Simulation summary

DFT-r2SCAN gives LiNbO3-type ZnSnO3 (R3c) (+0.75% biaxial strain in the (11-20) plane) a reciprocal of the direction-averaged inverse hole effective mass of 2.266 mₑ, a strain energy of 1.075 meV atom⁻¹ and an average in-plane stress (tensile positive) of 2.249 GPa. DFT-r2SCAN gives CuCa2GaTe4 (I-42m) a reciprocal of the direction-averaged inverse hole effective mass of 1.269 mₑ. Experiment gives unstrained ZnTe (zinc blende, F-43m) a hole mass of 0.6 m_e (single value). PBEsol+D3 predicts that wurtzite ZnTe (-3% biaxial strain parallel to (11-20)) has a reciprocal of the direction-averaged inverse hole effective mass of 0.207 mₑ, a strain energy of 12.94 meV atom⁻¹ and an average in-plane stress (tensile positive) of -2.138 GPa. DFT-PBEsol predicts that Y2SeO6 (I-42m) (remark: doubtful: two programs disagree under PBEsol) has a reciprocal of the direction-averaged inverse hole effective mass of 2.258 mₑ. HSE06+D3(BJ) gives C9H5N (P-1) (under 4 GPa pressure) (remark: doubtful) a reciprocal of the direction-averaged inverse hole effective mass of 2.080 mₑ. DFT-PBEsol predicts that C4H3RuO4P (Cc) (remark: doubtful) has a reciprocal of the direction-averaged inverse hole effective mass of 9.088 mₑ. PBEsol+D3 gives C4H5IN2O (P-1) (under 4 GPa pressure) a reciprocal of the direction-averaged inverse hole effective mass of 2.463 mₑ. mBJ gives double perovskite MgLa2GeO6 (-1% biaxial strain parallel to (0001)) (remark: doubtful) a reciprocal of the direction-averaged inverse hole effective mass of 2.005 mₑ. r2SCAN+D3(BJ) predicts that C16H4F6P2Se2 (P-1) has a reciprocal of the direction-averaged inverse hole effective mass of 2.345 mₑ. DFT-PBEsol predicts that K5CuO2Te (P4/mmm) (remark: doubtful) has a reciprocal of the direction-averaged inverse hole effective mass of 2.699 mₑ. DFT-HSE06 gives Ba2BiNbO6 (C2/m) (remark: doubtful) a reciprocal of the direction-averaged inverse hole effective mass of 0.390 mₑ. DFT-r2SCAN gives CsK5Sb2 (P3m1) (remark: doubtful) a reciprocal of the direction-averaged inverse hole effective mass of 1.748 mₑ and a Debye temperature ΘD from the average sound velocity of 143.0 K.